Calculated properties

| Compound | Space group | Case | Theory | Remark | ω_max(Γ) [cm^-1] | experiment |
|---|---|---|---|---|---|---|
| lithium magnesium germanate (Li2MgGeO4) | C2/m | - | SevenNet-l3i5 (machine-learned potential) | without LO-TO splitting | 596 | - |
| Ge3Sb4 | P63/m | - | PBE | without LO-TO splitting | 205 | - |
| Pb2SnNbO6 | P4/mmm | - | MACE-MPA-0 (machine-learned potential) | without LO-TO splitting | 586 | - |
| ZnAg3 | Cmmm | - | LDA | without LO-TO splitting | 214 | - |
| CuPbAs | P42/mmc | - | SevenNet-0 (machine-learned potential) | without LO-TO splitting | 279 | - |
| InGa2N3 | P3m1 | - | PET-OMat-S (machine-learned potential) | without LO-TO splitting | 666 | - |
| Ba6GeN2Te | P-6m2 | - | MACE-MPA-0 (machine-learned potential) | without LO-TO splitting | 346 | - |
| SnPtS2Se2 | P2/m | - | MACE-MPA-0+D3(BJ) (machine-learned potential) | without LO-TO splitting | 300 | - |
| Pt3GeSi | Cmcm | - | MACE-MPA-0 (machine-learned potential) | without LO-TO splitting | 287 | - |
| NiSi3P4 | I-42m | at 4 GPa | PBE | without LO-TO splitting | 509 | - |
| HgMgSe2 | P3m1 | - | r2SCAN | without LO-TO splitting | 270 | - |
| rock-salt ZrC | Fm-3m | - | PBEsol | without LO-TO splitting | 444 | zone-centre TO phonon = 13 THz (zone-centre optical mode, TO and LO not distinguished) |
| PbSn | R-3m | +1.5% (10-10) biaxial strain | PBE | without LO-TO splitting | 71 | - |
| La2SSe2 | P-6m2 | -2.4% (10-10) biaxial strain | PET-MAD-S 1.6+D3(BJ) (machine-learned potential) | without LO-TO splitting | 321 | - |
| Na5LiSe6 | P-62m | - | PET-MAD-S 1.6 (machine-learned potential) | without LO-TO splitting | 259 | - |
| SrAuAs | P63/mmc | -1.5% (10-10) biaxial strain | r2SCAN | without LO-TO splitting | 167 | - |
| ditantalum pentoxide (Ta2O5) | Cmmm | +1.6% (001) biaxial strain | PET-OMAD-S (machine-learned potential) | without LO-TO splitting | 765 | - |
| Ge3C | P2/m | - | r2SCAN | without LO-TO splitting | 867 | - |
| ScGe2NbO8 | I-4 | - | MACE-MPA-0 (machine-learned potential) | without LO-TO splitting | 744 | - |
| Mg3ZnS4 | Pm-3m | -2.25% (001) biaxial strain | PET-OMAD-S+D3(BJ) (machine-learned potential) | without LO-TO splitting | 386 | - |
| Ga3AlP3Sb | Pmm2 | - | GFN1-xTB (tight binding) | without LO-TO splitting | 369 | - |
| CoAuSn8 | C222 | - | PBE | without LO-TO splitting | 183 | - |
| Mg3CdSe2Te2 | Pmmm | - | PET-OMat-S (machine-learned potential) | without LO-TO splitting | 262 | - |
| Mg4SSe2Te | P3m1 | - | PBEsol | without LO-TO splitting | 366 | - |